Calculated properties

LDA gives SnSiGe4N8 in Pm a mixing energy relative to SnSi₅N₈ and SnGe₅N₈ in the Pm structure of 15.79 meV atom⁻¹.